- Br5 Fr1 Na4 (Immm): DFT (PBEsol) (remark: without LO-TO splitting) highest phonon wavenumber at q = 0 (without LO–TO splitting) 182 cm^-1
- Fe2 Na2 O1 S2 (I4/mmm): DFT (PBEsol) (remark: without LO-TO splitting) highest phonon wavenumber at q = 0 (without LO–TO splitting) 547 cm^-1
- Co2 Ir1 V3 (C2/m): PET-OMat-S (machine-learned potential) (remark: without LO-TO splitting) highest phonon wavenumber at q = 0 (without LO–TO splitting) 263 cm^-1
- Ca1 Ge1 H1 In1 (P3m1): DFT (PBEsol) (remark: without LO-TO splitting) highest phonon wavenumber at q = 0 (without LO–TO splitting) 1134 cm^-1
- La2 Li1 Nb1 O6 (P21/c), (001) biaxial strain, ε = +0.5%: DFT (PBEsol) (remark: without LO-TO splitting) highest phonon wavenumber at q = 0 (without LO–TO splitting) 703 cm^-1
- Rb2NaAsBr2Cl4 (I4/mmm): HSE06 hybrid DFT (remark: without LO-TO splitting) highest phonon wavenumber at q = 0 (without LO–TO splitting) 269 cm^-1
- Ag6In (C2/m), on the lattice of Ag6Al: r2SCAN meta-GGA (remark: without LO-TO splitting) highest phonon wavenumber at q = 0 (without LO–TO splitting) 168 cm^-1
- Cd1 Pt2 Si2 (C2/m): rev-vdW-DF2 (remark: without LO-TO splitting) highest phonon wavenumber at q = 0 (without LO–TO splitting) 402 cm^-1
- InGa6P4Sb3 (Cm): MACE-MPA-0 (machine-learned potential) (remark: without LO-TO splitting) highest phonon wavenumber at q = 0 (without LO–TO splitting) 331 cm^-1
- As4 Cu1 W1 Zn2 (I-42m): MACE-MPA-0 (machine-learned potential) (remark: without LO-TO splitting) highest phonon wavenumber at q = 0 (without LO–TO splitting) 240 cm^-1
- As2 Hg3 I2 (C2/m), 3 GPa: MACE-MPA-0+D3(BJ) (machine-learned potential) (remark: without LO-TO splitting) highest phonon wavenumber at q = 0 (without LO–TO splitting) 213 cm^-1
- Br2 Se2 Zr1 (C2/m), (001) biaxial strain, ε = -2.4%: MACE-MPA-0+D3(BJ) (machine-learned potential) (remark: without LO-TO splitting) highest phonon wavenumber at q = 0 (without LO–TO splitting) 282 cm^-1